Simulation summary

Compound, Case, Functional, Mean distance to the closest neighbouring atom [Å], Thickness between the outermost atoms [Å], Shortest Se–neighbor distance in the first coordination shell [Å], Maximum first-shell bond length around selenium [Å]
SnVSe4, "2D slab, biaxial in-plane strain ε = +0.75%", DFT-PBE, 2.563, 3.108, 2.511, 2.762